First-principles data

Task: estimate the r2SCAN+rVV10 result for a (11-20) film of BeZnS2 (about 7 Å thick ({110} on the underlying cubic axes)).
Answer: ionization potential 6.58 eV